{"formula": "polar orthorhombic HfO2 (space group 29) with cation-site Sm at 6.25% and compensating O vacancies on 1.56% of the O sublattice", "case": "stress-free, one quasi-random Hf30Sm2O63 cell", "xc": "r2SCAN meta-GGA", "mean static k value at fixed strain": 22.1, "clamped static relative permittivity along a (long axis)": 19.5, "static dielectric constant along b at fixed strain": 23.6, "ε_33^S (static, polar axis c)": 23.3}